DFT results

compound  space group  functional  spin splitting of the valence band [meV]  spin-splitting coefficient αVB [eV Å]  spin-splitting energy ΔE (CB) [meV]  coefficient α of the linear-in-k spin splitting in the conduction band [eV Å]
C11H15NO3  P-1  r²SCAN with spin–orbit coupling  0.00  0.00  0.00  0.00
Cl8Na2Zn3  R-3m  r²SCAN with spin–orbit coupling  0.00  0.00  0.00  0.00